Computed values

alpha-quartz SiO2 [P3221], Hf on Si's site next to S on O's site, charge 0, atom: O with 1 Si at 1.60 Å and 1 Hf at 1.92 Å, 1.9 Å from the defect; HSE06 ΔSCF on r²SCAN geometries (remark: such values missed their lab check); ΔEB(O 1s) relative to the perfect crystal -0.97 eV
amorphous oxide with a metal composition of In:Ga:Zn = 3:1:1, O atom (bonded to 2 In and 1 Ga at 1.86 to 2.18 Å) (the higher in coupling of 2 such), sample 5, generated by quenching, no defect introduced; r²SCAN with semicore states (remark: such values missed their lab check; a learned potential made the glass); ¹⁷O quadrupolar coupling constant C_Q 4.97 MHz
F/Ge(111) at a coverage of one F on every top-layer Ge atom, etch step (*Ge)GeF3 + H2O(g) → *GeH + GeF3(OH)(g) (H2O breaking the last Ge-Ge back bond; once the site has reacted with 2 F2), 1.25 nm² slab model; r²SCAN+rVV10 (remark: an adsorbed atom starts beneath the surface); zero-point energy term in the adsorption energy of the pre-reaction complex 0.13 eV
CH3C(a) → CH3(a) + C(a), Ni2Al3(10-11), Al termination; rev-vdW-DF2 (remark: not checked against measurements); reaction energy for separately adsorbed reactants and products -0.04 eV